Calculated properties

HSE06-D3(BJ)//r2SCAN+rVV10 run on α-cristobalite SiO2(101) with 4.9 single silanols per nm², reaction O-H* + Sn(OMe)4 → O-Sn(OMe)3* + MeOH (first ligand exchange), 1.63 nm² cell finished: E_LUMO of the reacted slab vs. vacuum (any gas-phase product removed) = -2.50 eV
HSE06-D3(BJ)//r2SCAN+rVV10 run on H-terminated Si(111) (one H per surface Si atom), etch step (*Si)3Si• + IF5(g) → (*Si)3SiF + IF4(g) (the dangling bond taking F from IF5), 1.15 nm² supercell (remark: its k-points omit Γ, so the gap may be too wide) finished: slab LUMO energy vs. vacuum after reaction, with any gas-phase product removed = -3.66 eV
r2SCAN+rVV10 run on H-terminated Ge(111) (one H per surface Ge atom), etch step (*Ge)GeF3 + HF(g) → *GeH + GeF4(g) (HF breaking the last Ge-Ge back bond), 1.25 nm² supercell (remark: its k-points omit Γ, so the gap may be too wide) finished: slab LUMO energy vs. vacuum after reaction, with any gas-phase product removed = -3.20 eV